Calculated properties

| compound | symmetry | theory | reflectivity for light of wavelength 450 nm [%] | reflectivity for light of wavelength 550 nm [%] | reflectivity for light of wavelength 633 nm [%] | reflectivity for light of wavelength 650 nm [%] |
|---|---|---|---|---|---|---|
| monoclinic Mg<sub>2</sub>Pd<sub>8</sub>Sb | C2/m | r2SCAN | 53 | 58 | 61 | 61 |